Calculated properties

tetragonal Ti2N (dititanium nitride) (space group No. 136), Ti-site W by r2SCAN meta-GGA (remark: not checked against measurements) → solution energy (against bulk W and bulk Ti) 1.62 eV
dissociative attachment of an electron to the isolated 1:1 tetrahydrofuran adduct of NiCl2 to give the NiCl2⁻ anion and free THF, thf: tetrahydrofuran by r²SCAN-D4//ωB97X-D3(BJ) (remark: not checked against measurements) → thermochemical threshold energy at 0 K -1.65 eV
gaseous Zr(OH)⁺, triplet, cation of: hydroxozirconium by r²SCAN-D4//ωB97X-D3(BJ) (remark: the singlet is spin-contaminated, so the true gap is probably about twice this) → electronic energy of the singlet relative to the triplet 0.22 eV
gas-phase reaction cyclo[CH2CH2CH2CH2CH2CH2CHCH] → cyclo[CH2CH2CH2CH2CHCHCHCH] + H2 by CCSD(T)//PBE0-D3(BJ) (remark: the same calculation in ωB97M-V missed its lab check on main-group barriers) → activation enthalpy at 298 K (one step) 272.4 kJ/mol
gaseous MoBr(CO)4⁺, singlet, cation of: bromotetracarbonylmolybdenum by ωB97X-D3(BJ) (remark: a ground state's spin is unsure) → largest C-Mo-C angle 120 degrees
isolated neutral K–Ir atom pair, lowest electronic state identified by scalar-relativistic r²SCAN → energy of the next electron configuration found above the lowest (0.4 Å apart) 0.99 eV, energy of the next electron configuration found above the lowest (1.8 Å apart) 0.33 eV, energy of the next electron configuration found above the lowest (2 Å apart) 0.71 eV, energy of the next electron configuration found above the lowest (2.2 Å apart) 0.64 eV
amorphous SiO2 with a methylated surface, used as a model of SiOCH, having 2.8 Si-CH3 and 1.4 OH per square nanometer, reaction O-H* + Si(OH)(OtBu)3 → O-Si(OH)(OtBu)2* + tBuOH (Si(OH)(OtBu)3 = tris(tert-butoxy)(hydroxy)silane), 1.45 nm² supercell, gas pressure 10 Pa by transition-state theory on rev-vdW-DF2//r²SCAN+rVV10 (remark: this method missed its lab check on sticking probabilities; one patch of a glass that a learned potential made; the slab may have a lower form) → log10 of the net rate per site in s⁻¹, ignoring competing reactions (150 °C) -6.5, log10 of the net rate per site in s⁻¹, ignoring competing reactions (250 °C) -6.1, log10 of the net rate per site in s⁻¹, ignoring competing reactions (350 °C) -5.8, log10 of the net rate per site in s⁻¹, ignoring competing reactions (450 °C) -5.6
AlCl3 adsorbed on AlN(0001) with NH2 on 3/4 of the top Al atoms and NH3 on the remaining 1/4, molecularly adsorbed at 1.00 per nm² by rev-vdW-DF2//r²SCAN+rVV10 (remark: not checked against measurements; the slab has an unscreened polarization field; counts from the monomer, though the vapour can be largely dimers) → adsorption energy (negative if bound) -2.22 eV